Simulation summary

| Formula | System | Method | Remark | Defect-induced initial-state Si 2p CLS of a single atom at 1.6 Å from the centre of the defect [eV] | Defect-induced initial-state Hf 4f CLS of a single atom at 2.0 Å from the centre of the defect [eV] | Defect-induced initial-state O 1s CLS of a single atom at 2.5 Å from the centre of the defect [eV] | Defect-induced initial-state O 1s CLS of a single atom at 2.6 Å from the centre of the defect [eV] | Defect-induced O 1s XPS binding energy shift in the initial-state approximation, averaged over 2 atoms located 2.7 Å from the center of the defect [eV] | Defect-induced initial-state O 1s CLS of a single atom at 2.8 Å from the centre of the defect [eV] |
|---|---|---|---|---|---|---|---|---|---|
| a-HfO₂/a-SiO₂ stack | interstitial O (charge 0; 0.7 Å into the amorphous SiO2 from the interface; nearest its centre are O at 0.0 Å, Si at 1.6 Å and Hf at 2.0 Å) in a stack | PBEsol on HSE06 geometries | atoms' shifts narrowly missed their lab check; one small model of the interface; includes a wider rearrangement of the stack; atoms move off their sites | -0.09 | -0.11 | 2.06 | -0.08 | -0.11 | 0.06 |